Computed values

Q: What does r2SCAN give for the (100) face of Ti2MoGa2 (P4/mbm) (t_film = 13.5 Å)?
A: The work function is 4.33 eV.

Q: What does HISS give for Ag3Sc2AlO6 (C2/m)?
A: The computed band gap is 3.94 eV.

Q: What does PBEsol give for a neutral Zn antisite on the Al site in Zn2CrAl3O8 (R-3m) (28-site supercell)?
A: The net spin moment of the cell is 5 μB and the largest spin moment on one atom is 2.140 μB.

Q: What does PBEsol give for a Ru-on-Hf substitution (6-fold site) in Hf3Ge2 (P4/mbm) (site fraction 1/18)?
A: The substitution energy is 1.57 eV.

Task: estimate the HSE06 result for a thin (001)-oriented layer of FeNi2 (approximately 9 Å thick, with Pt on the outermost Fe sites).
Answer: net moment 1.27 μB/atom

Q: What does PBEsol give for the (100) surface of LaPdMnGe2 (I-4m2) (8.5 Å film)?
A: The mean distance to the nearest neighbour is 2.593 Å, the distance between the film's outermost nuclei is 6.637 Å and the shortest distance between two atoms is 2.437 Å.

Task: estimate the HSE06 result for the (010) face of CaPtSi (Pnma) (t_film = 4.3 Å).
Answer: computed band gap 0.00 eV

Task: estimate the PET-MAD-S 1.6 (machine-learned potential) result for Sc4GeTe4 (C2/m).
Answer: lowest optical phonon at the zone centre (negative if imaginary) 66.72 cm⁻¹

Q: What does vdW-DF2 give for MgYGaS4 (Imma)?
A: The median energy of the optical transitions is 5.605 eV.

Q: What does PBEsol give for Pt7Cu (Fm-3m)?
A: The density of states within about 0.4 eV of the Fermi level is 1.168 states/eV per atom.

Q: What does HSE06 give for the (100) face of MgZn2S2Se (Imm2) (t_film = 7.8 Å)?
A: The mean distance to the nearest neighbour is 2.339 Å, the distance between the film's outermost nuclei is 6.383 Å and the shortest distance between two atoms is 2.291 Å.

Q: What does r2SCAN give for an Al-on-Hg substitution (site 2 of 2) in MgHgCdTe3 (P3m1) (site fraction 1/6) (remark: doubtful: the moment doesn't fit the electron count, so bands are partly filled on this k-mesh)?
A: The net spin moment of the cell is 0.556 μB and the largest spin moment on one atom is 0.069 μB.

Task: estimate the r²SCAN+D3(BJ) result for a Br-on-O substitution in zircon-type LuVO4 (site fraction 1/24).
Answer: net spin moment of the cell 1 μB and largest spin moment on one atom 0.742 μB

Q: What does PBEsol give for the (001) face of Pd2Ge3 (Pnma) (t_film = 9.5 Å)?
A: The surface energy is 1.25 J/m2.

Q: What does HSE06 give for the (10-10) surface of Fe3Sn (P63/mmc) (4.6 Å film) (remark: doubtful: it includes the strain energy of another functional's geometry)?
A: The surface energy is 1.01 J/m2.

Q: What does r2SCAN give for a neutral Se-on-Te antisite (next to 1 Ga and 5 In) in In2GaTe2Se (I4mm) (30-atom cell, from the pure elements)?
A: The defect formation energy is -0.37 eV.

Task: estimate the LDA result for MgCdHg2Se4 (P-1).
Answer: computed band gap 1.03 eV

Task: estimate the PET-OMat-S (machine-learned potential) result for a Bi-on-Sb substitution (site 2 of 4) in CdAl4Sb4S (Cm) (site fraction 1/12).
Answer: substitution energy 0.53 eV

Q: What does HSE06 give for Ga substituting for Zn in SrMgZn2F8 (Cmmm) (1 in 8) (remark: doubtful: a missing or small moment may come from starting with too little spin, or none)?
A: The computed widest gap near the Fermi level is 6.490 eV and the computed gap between filled and empty levels is 0.000 eV.

Q: What does r²SCAN+rVV10 give for a neutral missing Se atom (site 3 of 5) in ZrPt3Se5Te3 (P3m1) (36-site supercell) (remark: doubtful: the result may have an error that comes from the set-up or the analysis)?
A: The mean outward shift of the defect site's first shell of neighbours is -0.041 Å.

Task: estimate the PBEsol result for a Cu-on-Cd substitution in ordered Mg0.75Cd0.25Se (P-43m) (site fraction 1/8).
Answer: net spin moment of the cell 1 μB and largest spin moment on one atom 0.328 μB

Q: What does r2SCAN give for Sn3Si3C4Ge2 (Cm)?
A: The lattice constant a is 6.189 Å, the lattice constant b is 10.70 Å and the lattice constant c is 6.310 Å.

Task: estimate the r²SCAN+D3(BJ)-ATM result for the (100) face of GaAl2AsSb2 (I-4m2) (t_film = 4.2 Å).
Answer: electron affinity 3.65 eV

Task: estimate the HSE06 result for the (010) face of ScHfAu4 (C2/m) (t_film = 7.0 Å) (remark: doubtful: it includes the strain energy of another functional's geometry).
Answer: surface energy 1.90 J/m2

Task: estimate the r²SCAN+SOC result for a neutral missing Ag atom (next to 5 Ag and 7 Pt) in Pt2Ag (P3) (36-site supercell).
Answer: density of states within about 0.4 eV of the Fermi level 0.788 states/eV per atom

Task: estimate the r2SCAN result for Pt2Ni3CuAl6 (Cm).
Answer: density of states within about 0.4 eV of the Fermi level 0.299 states/eV per atom

Q: What does r²SCAN+SOC give for Zr8Zn7Cu (I4/mmm) (small pair separation)?
A: The density of states within about 0.4 eV of the Fermi level is 0.627 states/eV per atom.

Task: estimate the r2SCAN result for the (110) face of Ti8C3N2 (C2/m) (t_film = 5.1 Å).
Answer: mean distance to the nearest neighbour 2.028 Å, distance between the film's outermost nuclei 3.524 Å and shortest distance between two atoms 1.981 Å

Task: estimate the LDA result for Ge substituting for Si in Ta2MoSi2 (P4/mbm) (1 in 12).
Answer: density of states within about 0.4 eV of the Fermi level 0.596 states/eV per atom

Task: estimate the r2SCAN result for neutral interstitial O in In2GaBAs4 (Pmm2) (32-site supercell).
Answer: largest shift of a host atom 0.843 Å

Task: estimate the r2SCAN result for an Ir-on-Co substitution in CoCl3 (C2/m) (site fraction 1/8) (remark: doubtful: it includes the strain energy of another functional's geometry).
Answer: substitution energy 0.64 eV

Q: What does PBEsol give for the (001) surface of Ti3Ni2Si4 (C2/m) (6.8 Å film)?
A: The work function is 4.11 eV.